First-principles data

optB88-vdW predicts that a Sc dopant on a Zn site (Sc_Zn) in ZnWO4 (zinc tungsten oxide) (P2/c) (on 1 of 4 sublattice sites) (remark: doubtful: it includes the strain energy of another functional's geometry) has a substitution energy of -4.31 eV.
LDA predicts that a Bi dopant on a Ge site (Bi_Ge) in Pt2Ge (platinum germanide) (I4/mmm) (on 1 of 8 sublattice sites) (remark: doubtful: it includes the strain energy of another functional's geometry) has a substitution energy of 1.85 eV.
HSE predicts that a Hf dopant on a Mo site (Hf_Mo) in beta-MoGe2 (on 1 of 16 sublattice sites) has a substitution energy of 0.43 eV.
LDA gives a Mg dopant on a Mn site (Mg_Mn) in AlB2-type MnB2 (on 1 of 8 sublattice sites) (remark: doubtful: it includes the strain energy of another functional's geometry) a substitution energy of 1.76 eV.
r²SCAN+SOC predicts that a Mg dopant on a Zr site (Mg_Zr) (6-fold site) in hexagonal ZrO (P-62m) (on 1 of 18 sublattice sites) (remark: doubtful: it includes the strain energy of another functional's geometry) has a substitution energy of 1.50 eV.
SevenNet-0 (machine-learned potential) predicts that C substituting for N (site 3 of 4) in Hf6ZrN7 (C2/m) (1 in 21) has a substitution energy of 1.15 eV.
HSE predicts that Ge substituting for C (next to 1 Si, 2 Ti and 1 W) in WTi2SiC4 (Pm) (1 in 16) has a substitution energy of 2.24 eV.
HSE predicts that Ag substituting for Al in wurtzite AlN (P63mc) (1 in 36) (remark: doubtful: it includes the strain energy of another functional's geometry) has a substitution energy of 8.83 eV.
SevenNet-0 (machine-learned potential) gives a Co dopant on a Cr site (Co_Cr) in Sc2CrC2 (scandium chromium carbide) (C2/m) (on 1 of 6 sublattice sites) a substitution energy of -0.12 eV.
BLYP predicts that a Pb dopant on an Y site (Pb_Y) in YScAl2N4 (yttrium scandium aluminum nitride) (R3m) (on 1 of 4 sublattice sites) (remark: doubtful: it includes the strain energy of another functional's geometry) has a substitution energy of 6.25 eV.
HSE gives an Al dopant on a Si site (Al_Si) in monoclinic Pt3Si (on 1 of 8 sublattice sites) a substitution energy of -0.62 eV.
r²SCAN+rVV10 predicts that a Zr dopant on a vanadium site (Zr_V) in Sc3VO7 (scandium vanadium oxide) (C2221) (on 1 of 4 sublattice sites) has a substitution energy of -0.14 eV.
rev-vdW-DF2 gives a Ba dopant on a Sr site (Ba_Sr) in Sr-Rh-Sn compound Sr2Rh3Sn (R-3m) (on 1 of 8 sublattice sites) (remark: doubtful: it includes the strain energy of another functional's geometry) a substitution energy of 0.38 eV.
GGA-PBEsol gives a Ti dopant on a Pt site (Ti_Pt) in Pt-Al compound Pt2Al3 (P-3m1) (on 1 of 18 sublattice sites) a substitution energy of 3.71 eV.
r²SCAN+SOC gives a Hf dopant on a Ta site (Hf_Ta) in Ta-Ru-Al compound TaRu3Al2 (P4/mmm) (on 1 of 4 sublattice sites) a substitution energy of -0.15 eV.
GGA-PBEsol gives a Pd dopant on a Pt site (Pd_Pt) in LiBa2PtO6 (lithium barium platinum oxide) (Fm-3m) (on 1 of 4 sublattice sites) (remark: doubtful: two programs disagree under PBEsol) a substitution energy of 1.92 eV.
r²SCAN+rVV10 gives a Rh dopant on a Bi site (Rh_Bi) (site 2 of 2) in GeBi4Te7 (P-3m1) (on 1 of 16 sublattice sites) a substitution energy of 0.52 eV.
WC gives Cl substituting for S (3-fold site) in Cs2PbZn2S4 (C2/m) (1 in 12) (remark: doubtful: it includes the strain energy of another functional's geometry) a substitution energy of 0.71 eV.
r²SCAN+SOC gives a Ge dopant on a Ga site (Ge_Ga) (site 1 of 2) in Ga3AlN2P2 (Amm2) (on 1 of 18 sublattice sites) a substitution energy of 1.19 eV.
HSE predicts that a Zn dopant on a Sb site (Zn_Sb) (site 1 of 2) in GeSb2Te4 (R3m) (on 1 of 8 sublattice sites) (remark: doubtful: it includes the strain energy of another functional's geometry) has a substitution energy of -0.35 eV.
LDA gives a Se dopant on a B site (Se_B) in W2B (tungsten boride) (I4/mcm) (on 1 of 8 sublattice sites) a substitution energy of 3.84 eV.
HSE predicts that Hf substituting for La (site 1 of 2) in LaZnSn (P63/mmc) (1 in 12) has a substitution energy of 2.71 eV.
GGA-PBEsol predicts that a Sb dopant on a Ta site (Sb_Ta) in ZrTi2TaN4 (zirconium titanium tantalum nitride) (P2/m) (on 1 of 4 sublattice sites) has a substitution energy of 5.79 eV.
GGA-PBEsol gives Se substituting for N in Ti4N2AsSb (P-6m2) (1 in 8) a substitution energy of 3.23 eV.